Formula	Symmetry	Functional	Remark	Result
In3SnBi	C2/m	TASK	doubtful	density of states within about 0.2 eV of the Fermi level 0.399 states/eV per atom
ZrAgAl	P6̄m2, #187	LDA	-	density of states within about 0.2 eV of the Fermi level 0.709 states/eV per atom; mean Fermi velocity 3.529 10⁵ m/s